Computed values

With optB88-vdW, we obtain for Cd3Zn2STe4 [Cm] a V/N of 31.6 Å^3/atom.

Calculations on CdGeTeO6 [P312] with HSE yield a lowest ω$_{opt}$(Γ) (< 0 if imaginary) of 122.3 cm⁻¹.

With GGA-PBEsol, we obtain for ordered In$_{0.5}$Ga$_{0.5}$VO$_4$ [C2/m] a G$_{Hill}$ of 49.24 GPa, a Hill-averaged Young's modulus of 125.3 GPa, a maximum phonon frequency at Γ (simulation cell) of 942.9 cm⁻¹, an excess enthalpy over a mechanical mixture of Cmcm InVO$_4$ and Cmcm GaVO$_4$ of -0.953 meV atom⁻¹, a Poisson's ratio (Hill) of 0.272 and an aggregate compressional wave velocity V$_P$ of 5.859 km/s.

Calculations on Sr2MgSe3 [Immm] (on the lattice of Ca2MgSe3) with WC yield a calculated smallest direct gap of 2.405 eV.